DFT results

Within PBE0@PBE, Si<sub>3</sub>Ge<sub>3</sub>N<sub>8</sub> (space group Pm) (+2.4% biaxial strain in the (001) plane) is found to have a theoretical smallest direct gap of 5.123 eV.

Within PBE, MgZnSe2 (space group P3m1) is found to have a theoretical smallest direct gap of 1.601 eV.